| Crystal | Symmetry | System | lab value | Theory | Result |
|---|---|---|---|---|---|
| Zr2TiVS8 | P-3m1 | at 1 GPa | - | rev-vdW-DF2 | atomic volume 20 Å3/atom |
| RaSrSTe | R3m | - | - | MS1 | electron band mass 0.43 m₀ |
| orthorhombic ScCu<sub>3</sub>O<sub>6</sub> | #65 | - | - | TPSS | DOS near E<sub>F</sub> (about ±0.2 eV) 0.659 states/eV per atom |
| tetragonal Ba<sub>2</sub>Sc<sub>2</sub>Sn<sub>2</sub>O | #139 | - | - | MACE-MPA-0 (machine-learned potential) | elastic stiffness constant C<sub>44</sub> 23.37 GPa; ν (Hill average) 0.248; longitudinal wave speed c<sub>L</sub> in a polycrystal 3.709 km s⁻¹; polycrystalline transverse sound velocity 2.146 km s⁻¹; Debye characteristic temperature from elastic data 235.1 K |
| orthorhombic SrGeOSe<sub>2</sub> | #19 | - | band gap 3.16 eV (orthorhombic) | r²SCAN+rVV10 | calculated E<sub>g</sub> (direct) 2.842 eV |
| TaW3S5Te3 | P3m1 | -0.75% biaxial strain in the (0001) plane | - | HSE06+D3(BJ) | DOS near E<sub>F</sub> (about ±0.4 eV) 0.165 states/eV per atom |
| tetragonal ScZrRuIn | #99 | - | - | PET-MAD-S 1.6 (machine-learned potential) | incompressibility 80 GPa |
| rhombohedral SrB<sub>2</sub>PtO<sub>6</sub> | #148 | - | - | r²SCAN | E<sub>form</sub> -2.2 eV per atom |